DFT results

When Si-terminated IrSi(011) (axes b < a < c) precovered with 8.9 CH3 per nm² with adsorbed atomic H (1.57 nm² of surface per periodic cell) is calculated with rev-vdW-DF2 (remark: the layer has a lower arrangement that the search missed), the shortest adsorbate-to-substrate H–Ir bond distance is 1.60 Å.